Calculated properties

According to r²SCAN, SrYNi₂Ge₄ (Amm2, #38) has an elastic constant (C11) of 165 GPa, an elastic constant (C12) of 46.3 GPa, an elastic constant (C13) of 81.9 GPa, an elastic constant (C22) of 137 GPa, an elastic constant (C23) of 62.4 GPa and an elastic constant (C33) of 156 GPa.